r2SCAN+rVV10 predicts that the reaction O-Sn(OMe)3* + H2O → O-Sn(OH)(OMe)2* + MeOH (co-reactant's ligand exchange; following O-H* + Sn(OMe)4 → O-Sn(OMe)3* + MeOH; the grafted Sn is bonded to two O of the surface) on hydroxylated bixbyite In2O3(111), with 3.4 bridging OH per nm² (1.78 nm² cell) (remark: not checked against measurements) has a reactant adsorption energy (negative if bound) of -1.34 eV, a reaction energy from separated reactants to separated products of 0.10 eV, a reaction energy at the most stable site found, from separated reactants to separated products of 0.03 eV, a pre-desorption reaction energy, from separated reactants to adsorbed products of -0.40 eV and a desorption energy of the volatile product of 0.51 eV.
r2SCAN+rVV10 predicts that the etch step (*Ge)SiF3 + H2O(g) → *GeH + SiF3(OH)(g) (H2O breaking the last Si-Ge back bond) on slab of Ge(111) whose top-layer atoms are each capped with one H (1.25 nm² cell) (remark: not checked against measurements) has an E_ads of the reactant (negative if bound) of -0.24 eV, a reaction energy from separated reactants to separated products of -0.78 eV, an energy change on forming the adsorbed products from the separated reactants of -1.01 eV and an E_des of the gaseous product of 0.23 eV.